Simulation summary

compound & system & functional & remark & result \\
\hline
SiO$_2$ on pseudomorphic Si$_{0.75}$Ge$_{0.25}$(001) with the in-plane lattice constant of Si & Si dangling bond (backed by two Si and one Ge, a model of the Pb1 centre) near the interface, 1.0 Å into the Si0.75Ge0.25 from interface 1, total charge 0, reaction: Si-H + HF → Si-F + H2 & RPBE & one path at one site in one model; the reactants have a lower arrangement; not checked against measurements & energy of the initial state with respect to a lone neutral passivated site and a free HF molecule 0.42 eV \\
near-interface Si dangling bond (back bonds: 2 N, 1 O) in Si$_4$O$_5$N$_2$ on Si(001) & 4.1 Å into the amorphous Si4O5N2 from interface 1, total charge 0, reaction: Si-H + HF → Si-F + H2 & r2SCAN+rVV10 & one path at one site in one model; an end point may not be fully relaxed; not checked against measurements & energy of the initial state with respect to a lone neutral passivated site and a free HF molecule -0.54 eV; total-energy change from separated reactants to separated products -1.36 eV \\
an As dangling bond (backed by one As, one Ga and one In) near the interface of Al2O3 on As-terminated In0.5Ga0.5As(001) & 1.3 Å into the In0.5Ga0.5As from interface 1, the upper As-terminated (001) face of In0.5Ga0.5As against Al2O3, total charge 0, reaction: As-H + HF → As-F + H2 & HISS & one path at one site in one model; an end point may not be fully relaxed; the path dips below its start; not checked against measurements & energy of the initial state with respect to a lone neutral passivated site and a free HF molecule 0.03 eV \\
near-interface Si dangling-bond defect backed by one Si and two O in SiO$_2$ on Si(001) (model 2) & 0.9 Å into the amorphous SiO2 from interface 1, total charge 0, reaction: Si-H + HF → Si-F + H2 & HSE06 hybrid DFT & one path at one site in one model; the reactants have a lower arrangement; not checked against measurements & energy of the initial state with respect to a lone neutral passivated site and a free HF molecule 0.12 eV \\
near-interface Si dangling bond (back bonds: 2 N, 1 O) in Si$_2$N$_2$O on Si(001) & 3.5 Å into the amorphous Si2N2O from interface 1, total charge 0, reaction: Si-H + HF → Si-F + H2 & HISS & one path at one site in one model; not checked against measurements & energy of the initial state with respect to a lone neutral passivated site and a free HF molecule 0.05 eV; energy at the top of the reaction barrier, taking the isolated uncharged passivated site plus HF in vacuum as zero 1.68 eV; total-energy change from separated reactants to separated products -1.16 eV \\
O_3≡Si• defect near the interface of SiO$_2$ on the polar faces of 4H-SiC & 4.6 Å into the amorphous SiO2 from interface 1, the Si face, (0001), of 4H-SiC against SiO2, total charge 0, reaction: Si-H + HF → Si-F + H2 & r2SCAN+rVV10 & one path at one site in one model; not checked against measurements & energy of the initial state with respect to a lone neutral passivated site and a free HF molecule -0.46 eV; energy at the top of the reaction barrier, taking the isolated uncharged passivated site plus HF in vacuum as zero 1.12 eV; energy of the final configuration relative to an isolated uncharged passivated centre and one HF molecule in vacuum -1.56 eV; total-energy change from separated reactants to separated products -1.50 eV \\
near-interface Ge dangling bond with three O back-bonds at GeO$_2$/Ge(001) & 3.7 Å into the amorphous GeO2 from interface 2, total charge 0, reaction: Ge-H + HF → Ge-F + H2 & r2SCAN meta-GGA & one path at one site in one model; not checked against measurements & energy of the initial state with respect to a lone neutral passivated site and a free HF molecule -0.50 eV; energy at the top of the reaction barrier, taking the isolated uncharged passivated site plus HF in vacuum as zero 1.32 eV; energy of the final configuration relative to an isolated uncharged passivated centre and one HF molecule in vacuum -0.41 eV; total-energy change from separated reactants to separated products -0.36 eV \\
unsaturated bond on a Si atom bonded to three other Si atoms, close to the interface of Al$_2$O$_3$ on Si(001) & 0.9 Å into the Si from interface 1, the upper (001) face of Si against Al2O3, total charge 0, reaction: Si-H + HF → Si-F + H2 & HISS & one path at one site in one model; the bonds that change differ from those named; not checked against measurements & energy of the initial state with respect to a lone neutral passivated site and a free HF molecule -0.16 eV; energy at the top of the reaction barrier, taking the isolated uncharged passivated site plus HF in vacuum as zero 1.84 eV; energy of the final configuration relative to an isolated uncharged passivated centre and one HF molecule in vacuum -0.21 eV; total-energy change from separated reactants to separated products -0.74 eV \\
unsaturated bond on a Ga atom bonded to three N atoms, close to the interface of Al$_2$O$_3$ on Al$_{0.25}$Ga$_{0.75}$N(0001) & 0.9 Å into the Al0.25Ga0.75N from interface 1, the Ga face, (0001), of Al0.25Ga0.75N against Al2O3, total charge 0, reaction: Ga-H + HF → Ga-F + H2 & r2SCAN meta-GGA & one path at one site in one model; an end point may not be fully relaxed; not checked against measurements & energy of the initial state with respect to a lone neutral passivated site and a free HF molecule 0.41 eV; energy at the top of the reaction barrier, taking the isolated uncharged passivated site plus HF in vacuum as zero 0.66 eV; total-energy change from separated reactants to separated products -1.05 eV \\
near-interface Si dangling bond (back bonds: 2 Si, 1 O) in a HfO$_2$/SiO$_2$/Si(001) stack & 0.6 Å into the Si from interface 1, the upper (001) face of Si against SiO2, total charge 0, reaction: Si-H + HF → Si-F + H2 & r2SCAN meta-GGA & one path at one site in one model; not checked against measurements & energy of the initial state with respect to a lone neutral passivated site and a free HF molecule 0.44 eV; energy at the top of the reaction barrier, taking the isolated uncharged passivated site plus HF in vacuum as zero 1.19 eV; energy of the final configuration relative to an isolated uncharged passivated centre and one HF molecule in vacuum -1.51 eV; total-energy change from separated reactants to separated products -1.25 eV \\